Simulation summary

We ran transition-state theory on ωB97M-V//r²SCAN+rVV10 on the reaction O-H* + Hf(NMe2)4 → O-Hf(NMe2)3* + HNMe2 (Hf(NMe2)4 = tetrakis(dimethylamido)hafnium) at a full inhibitor layer of imidazole (bound by imidazole + OH* → C3H3N2* + H2O; 3.3 per nm²) on amorphous HfO2 surface with an OH density of 6.7 nm⁻² (at a gas pressure of 10 Pa, in a 1.19 nm² simulation cell) (remark: not checked against measurements; one patch of a glass that a learned potential made; with estimated vibrations) and found that its decadic logarithm of the reverse reaction rate constant, k in s⁻¹, at 250 °C is 9.9 and its log10 of the reaction probability per surface collision at 250 °C is 0.0.
We ran transition-state theory on r²SCAN+rVV10 on the reaction MoCl5 → MoCl4* + Cl* at a full inhibitor layer of pyridine (bound by pyridine → C5H4N* + ½ H2; 4.2 per nm²) on pristine Pt(111) (at a gas pressure of 10 Pa, in a 1.67 nm² simulation cell) (remark: not checked against measurements; a product has no bond to the surface, and might desorb; each molecule is taken to wait as the bound ion; with estimated vibrations) and found that its decadic logarithm of the reverse reaction rate constant, k in s⁻¹, at 400 °C is 11.0.
We ran transition-state theory on optB88-vdW//r²SCAN+rVV10 on the reaction C8H18O3P* + H2O → OctPO3H2 + OH* at a full inhibitor layer of octylphosphonic acid (bound by OctPO3H2 → PC8H18O3* + ½ H2; 5.4 per nm²) on pristine Cu(111) (at a gas pressure of 10 Pa, in a 1.48 nm² simulation cell) (remark: r2SCAN+rVV10 missed its lab check on layers' densities and losses; a higher saddle may lie on the way; an unconfirmed saddle; other bonds change too; with estimated vibrations) and found that its decadic logarithm of the reverse reaction rate constant, k in s⁻¹, at 250 °C is 12.9 and its log10 of the reaction probability per surface collision at 250 °C is -12.5.
When the reaction Mo(CO)6 → Mo(CO)5* + CO on θ-TaN(0001) surface with NH at full coverage in place of the next N layer (at a gas pressure of 10 Pa, in a 0.89 nm² simulation cell) is calculated with transition-state theory on rev-vdW-DF2//r²SCAN+rVV10 (remark: this method missed its lab check on sticking probabilities; a product has no bond to the surface, and might desorb; a structure isn't fully relaxed; its electronic state is in doubt), the decadic logarithm of the reverse reaction rate constant, k in s⁻¹, at 250 °C is 8.5.
We ran transition-state theory on HSE06-D3(BJ)//r²SCAN+rVV10 on the reaction Ru(tmm)(CO)3 → RuC7H6O3* (in which the surface's O-H bond parts; Ru(tmm)(CO)3 = tricarbonyl(trimethylenemethane)ruthenium) at a full inhibitor layer of butanethiol (bound by BuSH + OH* → C4H9S* + H2O; 5.8 per nm²), less one molecule per cell, on hydroxylated (0001) face of hexagonal La2O3 at an areal OH density of 10.0 nm⁻² (at a gas pressure of 10 Pa, in a 1.20 nm² simulation cell) (remark: not checked against measurements; a higher saddle may lie on the way; an unconfirmed saddle; other bonds change too; the slab has a lower form; the surface has many forms, and lower ones may exist; with estimated vibrations) and found that its decadic logarithm of the reverse reaction rate constant, k in s⁻¹, at 250 °C is 11.3.
We ran transition-state theory on r²SCAN+rVV10 on the reaction [C6H9]* + RuO4 → [C6H9]O2RuO2* at a full inhibitor layer of 1-hexyne (bound by BuCCH → C6H9* + ½ H2; 5.6 per nm²) on bare TiN(100) (1.78 nm² cell, gas at 10 Pa) (remark: not checked against measurements; from a constrained structure, not a true saddle; its electronic state is in doubt; other bonds change too; the rate leaves out the wait in a deeper state, so may be far too fast; the top may be a constrained point on the way into the layer; with estimated vibrations) and found that its decadic logarithm of the reverse reaction rate constant, k in s⁻¹, at 250 °C is -42.9 and its log10 of the reaction probability per surface collision at 250 °C is 0.0.
We ran transition-state theory on rev-vdW-DF2//r²SCAN+rVV10 on the reaction C11H26NSi* → C8H17* + C3H9NSi* at a full inhibitor layer of (dimethylamino)dimethyl(octyl)silane (bound by SiMe2(nOct)(NMe2) → SiC11H26N* + CH3*; 1.3 per nm²) on pristine W(110) (supercell area of 1.48 nm²) (remark: r2SCAN+rVV10 missed its lab check on layers' densities and losses; an unconfirmed saddle; the products may lie far above their lowest places; the saddle may be that of another motion; with estimated vibrations) and found that its decadic logarithm of the reverse reaction rate constant, k in s⁻¹, at 250 °C is 6.5.
We ran transition-state theory on optB88-vdW//r²SCAN+rVV10 on the reaction N-H* + Hf(NMe2)4 → N-Hf(NMe2)3* + HNMe2 (Hf(NMe2)4 = tetrakis(dimethylamido)hafnium) at a full inhibitor layer of pinacolborane (bound by HBpin + H* → BC6H12O2* + H2; 1.7 per nm²), less one molecule per cell, on a-Si3N4 slab terminated by NH2 (4.3 nm⁻²) and NH (4.3 nm⁻²) (at a gas pressure of 10 Pa, in a 1.16 nm² simulation cell) (remark: not checked against measurements; its edge-sharing tetrahedra may be unusually reactive; one patch of a glass that a learned potential made; the slab has a lower form; with estimated vibrations) and found that its decadic logarithm of the reverse reaction rate constant, k in s⁻¹, at 250 °C is 11.0 and its log10 of the reaction probability per surface collision at 250 °C is -0.5.
When the reaction Hf(MeCp)2Me2 → Hf(MeCp)2Me* + Me* (Hf(MeCp)2Me2 = dimethylbis(methylcyclopentadienyl)hafnium) on bare (001) face of TiSi2 in the C54 structure (Strukturbericht notation) (at a gas pressure of 10 Pa, in a 1.57 nm² simulation cell) is calculated with transition-state theory on optB88-vdW//r²SCAN+rVV10 (remark: r2SCAN+rVV10 missed its lab check on sticking probabilities; its electronic state is in doubt; other bonds change too; the saddle may be that of another motion; the slab has a lower form), the decadic logarithm of the reverse reaction rate constant, k in s⁻¹, at 250 °C is 4.6.
When the reaction MoF6 → MoF5* + F* on CoSi2(111) (bare, Si-Co-Si termination) (at a gas pressure of 10 Pa, in a 1.10 nm² simulation cell) is calculated with transition-state theory on rev-vdW-DF2//r²SCAN+rVV10 (remark: this method missed its lab check on sticking probabilities; a higher saddle may lie on the way; a lower path may exist; a structure isn't fully relaxed; other bonds change too; the saddle covers only part of the step; the saddle may be that of another motion), the decadic logarithm of the reverse reaction rate constant, k in s⁻¹, at 250 °C is 4.1.
When the reaction MoOCl4 → MoCl4* + O* on Si0.5Ge0.5(100)-(2×1), with one H on each dimer atom (1.22 nm² cell, gas at 10 Pa) is calculated with transition-state theory on optB88-vdW//r²SCAN+rVV10 (remark: r2SCAN+rVV10 missed its lab check on sticking probabilities; a higher saddle may lie on the way; one random arrangement of the alloy; other bonds change too; with estimated vibrations), the decadic logarithm of the reverse reaction rate constant, k in s⁻¹, at 250 °C is 0.7.
When the reaction Ru(cymene)(chd) → C16H21Ru* + H* (by C-H scission; Ru(cymene)(chd) = (1,3-cyclohexadiene)(p-cymene)ruthenium) at a full inhibitor layer of bis(dimethylamino)dimethylsilane (bound by SiMe2(NMe2)2 → SiC6H17N2* + ½ H2; 1.9 per nm²), less one molecule per cell, on bare Ru(0001) (1.57 nm² cell, gas at 10 Pa) is calculated with transition-state theory on r²SCAN+rVV10 (remark: not checked against measurements; a spectator ligand has slipped on or left its metal; from a constrained structure, not a true saddle; the top may be a constrained point on the way into the layer; with estimated vibrations), the decadic logarithm of the reverse reaction rate constant, k in s⁻¹, at 250 °C is 1.2.
When the reaction MoCl5 → MoCl4* + Cl* at a full inhibitor layer of FC6H4NH2 (bound by FC6H4NH2 → C6H5NF* + ½ H2; 2.6 per nm²) on pristine Mo(110) (at a gas pressure of 10 Pa, in a 1.54 nm² simulation cell) is calculated with transition-state theory on r²SCAN+rVV10 (remark: not checked against measurements; from a constrained structure, not a true saddle; other bonds change too; the inhibitors move aside, over an unknown barrier; with estimated vibrations), the decadic logarithm of the reverse reaction rate constant, k in s⁻¹, at 400 °C is 9.9.
When the reaction C5H14NSi* → CH3* + C4H11NSi* at a full inhibitor layer of (dimethylamino)trimethylsilane (bound by SiMe3(NMe2) → SiC5H14N* + ½ H2; 2.0 per nm²) on pristine Co(0001) (supercell area of 1.47 nm²) is calculated with transition-state theory on optB88-vdW//r²SCAN+rVV10 (remark: r2SCAN+rVV10 missed its lab check on layers' densities and losses; the products may lie far above their lowest places; with estimated vibrations), the decadic logarithm of the reverse reaction rate constant, k in s⁻¹, at 250 °C is 5.9.
We ran transition-state theory on optB88-vdW//r²SCAN+rVV10 on the reaction O-H* + MoCl5 → O-MoCl4* + HCl on hydroxylated rutile SnO2(110), with 4.7 terminal OH and 4.7 bridging OH per nm² (1.29 nm² cell, gas at 10 Pa) (remark: r2SCAN+rVV10 missed its lab check on sticking probabilities; other bonds change too; sensitive to the slab's thickness; the saddle may be that of another motion) and found that its decadic logarithm of the reverse reaction rate constant, k in s⁻¹, at 250 °C is 9.7 and its log10 of the reaction probability per surface collision at 250 °C is 0.0.
When the reaction O-H* + Mo(MeCp)(CO)2(NO) → O-Mo(CO)2(NO)* + MeCpH (Mo(MeCp)(CO)2(NO) = dicarbonyl(methylcyclopentadienyl)(nitrosyl)molybdenum) at a full inhibitor layer of (dimethylamino)trimethylsilane (bound by SiMe3(NMe2) + H* → SiC3H9* + C2H7N; 2.8 per nm²), less one molecule per cell, on amorphous SiO2 with 4.1 OH per nm² (1.45 nm² cell, gas at 10 Pa) is calculated with transition-state theory on rev-vdW-DF2//r²SCAN+rVV10 (remark: not checked against measurements; from a constrained structure, not a true saddle; includes a rearrangement of the surface; one patch of a glass that a learned potential made; the slab has a lower form; with estimated vibrations), the decadic logarithm of the reverse reaction rate constant, k in s⁻¹, at 250 °C is 8.9.